DFT results

At the PET-MAD-S 1.6 (machine-learned potential) level, Mo10NbTa (space group #12) shows a shear sound speed (polycrystalline) of 2.901 km s⁻¹ and a Debye temperature from elastic constants of 381.4 K.
At the PET-OMat-S (machine-learned potential) level, Ru12W (space group #204) shows a volume per atom of 15 Å3/atom.
According to vdW-DF-cx, a Pb_{Ge} center (site 2 of 2) in SnGeTe2 (space group #6) (1 in 8) (remark: doubtful: it includes the strain energy of another functional's geometry) has a substitution energy of -0.5 eV.
According to r2SCAN+SOC, a neutral V_{Zr} center in NbZr2Hf2S10 (space group #164) (45-atom cell, from the pure elements) (remark: doubtful: it includes the strain energy of another functional's geometry) has an energy of formation of 7.6 eV.
According to mTASK, FeZnPO5 (space group #2) has a largest local spin magnetic moment μ_spin of 4.274 μ_B.
According to r²SCAN, a neutral V_{Hf} center in Hf2SrBa2O7 (space group #139) (24-atom cell, from the pure elements) has an energy of formation of 17.3 eV.
According to rev-vdW-DF2, the Al3InP2As2(11-20) surface (space group #160) (6.0 Å film) has an ionization potential of 5.4 eV.
According to LDA, a 2D form of 3R-tungsten disulphide (space group #160) (3 layers) (remark: doubtful) has an electron affinity (EA) of 4.3 eV.
According to PET-OMAD-S (machine-learned potential), a Hf_{Ta} center in ditantalum silicide (space group #140) (1 in 16) has a substitution energy of -0.2 eV.
According to r²SCAN, the Ni2MnSc3(110) surface (space group #123) (8.8 Å film) has a theoretical bandgap energy of 0.0 eV.
At the r²SCAN level, AlIn4P2Sb3 (space group #44) shows a volume per atom of 30 Å3/atom.
According to MACE-MPA-0 (machine-learned potential), CuGa2AsSe2 (space group Cmc21) has a volume per atom of 23 Å3/atom.
According to N12, the (010) surface of MgZn2SSe2 (space group Imm2) (10.0 Å film) (remark: doubtful: it includes the strain energy of another functional's geometry) has a surface energy of 0.4 J/m2.
At the HSE12s level, the V5Si(010) surface (space group #65) (6.1 Å film) shows a N(E) within ~0.2 eV of EF of 0.961 states/eV per atom.
At the GGA-PBEsol level, the WTa4C5(100) surface (space group #12) (18.0 Å film) shows a surface energy of 3.5 J/m2.
According to mBEEF, the Rh3Cr(0001) surface (space group #194) (4.2 Å film) (remark: doubtful: it includes the strain energy of another functional's geometry) has a surface energy of 1.9 J/m2.
At the PET-MAD-S 1.6 (machine-learned potential) level, Mo6Ti7Hf (space group #6) shows a shear sound speed (polycrystalline) of 1.936 km s⁻¹ and a Debye temperature from elastic constants of 256.9 K.
According to r²SCAN, a Zn_{Al} center in Al2CuAgTe4 (space group #121) (1 in 8) has a theoretical largest gap near EF of 1.050 eV and a theoretical highest occupied to lowest unoccupied eigenvalue gap of 0.000 eV.
According to BEEF-vdW, the Pt2Rh5(100) surface (space group #139) (6.7 Å film) has a vacuum work function of 5.0 eV.
According to SevenNet-l3i5 (machine-learned potential), Ir4Cu (space group I4/m) has a Hill-averaged shear modulus GH of 90.51 GPa, a polycrystalline Young's modulus (Hill) of 246.7 GPa, a single-crystal elastic constant C11 of 390.5 GPa, a single-crystal elastic constant C12 of 248.3 GPa, a single-crystal elastic constant C13 of 262.2 GPa and a single-crystal elastic constant C33 of 367.7 GPa.
At the r2SCAN+D3(BJ)-ATM+SOC level, a neutral V_{Pt} center (site 3 of 4) in Al9Cu2Pt4 (space group #156) (45-atom cell) shows a N(E) within ~0.4 eV of EF of 0.205 states/eV per atom.
At the BEEF-vdW level, the (110) surface of NbCo2Ga (space group Fm-3m) (8.3 Å film) (remark: doubtful: it includes the strain energy of another functional's geometry) shows a surface energy of 2.1 J/m2.
According to optB88-vdW, an Ag_{Mg} center in MnMgRb2F6 (space group #123) (1 in 4) (remark: not the ground state; doubtful: it includes the strain energy of another functional's geometry) has a substitution energy of 6.3 eV.
According to PET-MAD-S 1.6 (machine-learned potential), a Cd_{Al} center in AlPt5Si (space group #123) (1 in 4) has a substitution energy of 1.8 eV.